HSEsol predicts that ordered In0.25Al0.75N (P3m1, no. 156) has a calculated direct band gap of 2.438 eV.
B3LYP gives Be3S2Te2Zn (R3m, no. 160) a calculated direct band gap of 2.973 eV.